Computed values

Calculations on tetragonal PdCoY2C in P4/mmm, no. 123 with SCAN+rVV10 yield a near-Fermi-level density of states (DOS, window half-width ≈ 0.2 eV) of 0.440 states/eV per atom.

Calculations on La2RhAu in Amm2 with BEEF-vdW yield a near-Fermi-level density of states (DOS, window half-width ≈ 0.2 eV) of 0.739 states/eV per atom and a Fermi velocity averaged over the Fermi surface of 4.213 10⁵ m/s.

Calculations on LaAg5 in F-43m with MS2 yield a near-Fermi-level density of states (DOS, window half-width ≈ 0.2 eV) of 0.549 states/eV per atom.

Calculations on tetragonal Cu4S3O in I-42m, no. 121 (at a pressure of 7.5 GPa) with r2SCAN yield a near-Fermi-level density of states (DOS, window half-width ≈ 0.2 eV) of 0.407 states/eV per atom.

With optB86b-vdW, we obtain for trigonal Hf3ScN2S2 in P3m1, no. 156 a near-Fermi-level density of states (DOS, window half-width ≈ 0.2 eV) of 0.369 states/eV per atom.

With mBEEF, we obtain for cubic AuCu4Lu in F-43m, no. 216 a near-Fermi-level density of states (DOS, window half-width ≈ 0.2 eV) of 0.538 states/eV per atom.

With LAK, we obtain for Sc3WRu4 in P4/mmm a near-Fermi-level density of states (DOS, window half-width ≈ 0.2 eV) of 0.386 states/eV per atom.

Calculations on cubic PbIn3 in Pm-3m, no. 221 with PBEsol (remark: doubtful) yield a near-Fermi-level density of states (DOS, window half-width ≈ 0.2 eV) of 0.398 states/eV per atom and a Fermi velocity averaged over the Fermi surface of 10.32 10⁵ m/s.

Calculations on orthorhombic Pt2PdSrO6 in Cmmm, no. 65 (+4.5% biaxial strain parallel to (100)) with AM05 yield a near-Fermi-level density of states (DOS, window half-width ≈ 0.2 eV) of 0.356 states/eV per atom.

With BLYP, we obtain for Y2CuIn in P4/mmm a near-Fermi-level density of states (DOS, window half-width ≈ 0.2 eV) of 0.859 states/eV per atom.

Calculations on trigonal Al4CuAg2Ir in P3m1, no. 156 with vdW-DF-cx yield a near-Fermi-level density of states (DOS, window half-width ≈ 0.2 eV) of 0.234 states/eV per atom.

Calculations on rhombohedral Al5W in R32, no. 155 with PBEsol+SOC yield a near-Fermi-level density of states (DOS, window half-width ≈ 0.2 eV) of 0.264 states/eV per atom.